* LaCO (No. 12), oxygen-site vacancy (V_O): r2SCAN with HSE06 band edges (remark: further charges may be stable) E(+/2+) - E_VBM 2.98 eV, E_CBM - E(+/2+) 1.44 eV
* MgCdTe2 (P3m1), Cd on Te's site, site 1a at 0 0 0.63: DD-RSH-CAM E(+/2+) - E_VBM 1.64 eV, E_CBM - E(+/2+) 1.15 eV, E(0/+) - E_VBM 1.65 eV, E_CBM - E(0/+) 1.14 eV, E(-/0) - E_VBM 2.53 eV, E_CBM - E(-/0) 0.26 eV
* HfSiO₄ (No. 141), titanium–phosphorus complex (Ti_Hf–P_Si): DFT-HSE06 E(0/+) - E_VBM 3.36 eV, E_CBM - E(0/+) 3.88 eV, E(-/0) - E_VBM 5.90 eV, E_CBM - E(-/0) 1.34 eV, E(2-/-) - E_VBM 5.96 eV, E_CBM - E(2-/-) 1.28 eV
* CdZnTe₂ (No. 8), cadmium-site indium (In_Cd), 2a (0, 0, 0): r2SCAN+rVV10 with HSE06 band edges (remark: further charges may be stable) E(-/+) - E_VBM 1.60 eV, E_CBM - E(-/+) 0.24 eV
* YPtSb (No. 216), antimony-site germanium (Ge_Sb): DFT-HSE06 E(-/0) - E_VBM 0.01 eV, E_CBM - E(-/0) 0.78 eV
* SrCuSbOSe₂ (No. 11), selenium-site nitrogen (N_Se), Wyckoff position 2e at (0.58, 0.25, 0.71): r2SCAN with HSE06 band edges E(-/0) - E_VBM 0.06 eV, E_CBM - E(-/0) 1.81 eV
* CaCN₂ (No. 166), calcium-site yttrium (Y_Ca): r2SCAN with HSE06 band edges (remark: further charges may be stable) E(-/+) - E_VBM 4.00 eV, E_CBM - E(-/+) 0.82 eV
* Rb2Mg5As4 (Cmcm), Ge on As's site, site 8f at 0 0.27 0.1: DD-RSH-CAM E(0/+) - E_VBM 0.47 eV, E_CBM - E(0/+) 1.94 eV, E(-/0) - E_VBM 0.98 eV, E_CBM - E(-/0) 1.43 eV
* BaB₂Se₄ (No. 9), selenium interstitial (Seᵢ): r2SCAN+rVV10 with HSE06 band edges E(0/2+) - E_VBM 0.52 eV, E_CBM - E(0/2+) 2.40 eV, E(2-/-) - E_VBM 2.40 eV, E_CBM - E(2-/-) 0.53 eV
* Al₂SbAs (No. 115), aluminum-site vacancy (V_Al): DFT-HSE06 (remark: further charges may be stable) E(0/+) - E_VBM 0.35 eV, E_CBM - E(0/+) 1.03 eV, E(-/0) - E_VBM 0.44 eV, E_CBM - E(-/0) 0.94 eV, E(2-/-) - E_VBM 1.07 eV, E_CBM - E(2-/-) 0.31 eV
* SrMg₂Sb₂ (No. 164), interstitial hydrogen atom (Hᵢ): DFT-HSE06 E(-/+) - E_VBM 0.55 eV, E_CBM - E(-/+) 0.95 eV
* Ge₂SiS₄ (No. 14), sulfur-site vacancy (V_S), Wyckoff position 4e at (0.25, 0.54, 0.41): r2SCAN+rVV10 with HSE06 band edges (remark: further charges may be stable) E(0/2+) - E_VBM 0.98 eV, E_CBM - E(0/2+) 2.06 eV
* Ba2TmNbO6 (Fm-3m), O vacancy: DFT-HSE06 (remark: further charges may be stable; 4f levels left out) E(+/2+) - E_VBM 3.40 eV, E_CBM - E(+/2+) 1.10 eV, E(0/+) - E_VBM 4.13 eV, E_CBM - E(0/+) 0.37 eV
* BaYAgSe₃ (No. 63), antisite yttrium on the barium sublattice (Y_Ba): DFT-HSE06 E(0/+) - E_VBM 2.03 eV, E_CBM - E(0/+) 0.04 eV
* Li8Nb2O9 (P-1), Co on Li's site, site 2i at 0.29 0.63 0.05: r2SCAN with HSE06 band edges (remark: further charges may be stable) E(3+/4+) - E_VBM 0.48 eV, E_CBM - E(3+/4+) 4.46 eV, E(2+/3+) - E_VBM 1.26 eV, E_CBM - E(2+/3+) 3.68 eV, E(+/2+) - E_VBM 2.45 eV, E_CBM - E(+/2+) 2.48 eV
* BaTe₂ (No. 140), barium-site vacancy (V_Ba): r2SCAN+rVV10 with HSE06 band edges (remark: further charges may be stable) E(-/0) - E_VBM 0.04 eV, E_CBM - E(-/0) 1.08 eV, E(2-/-) - E_VBM 0.18 eV, E_CBM - E(2-/-) 0.94 eV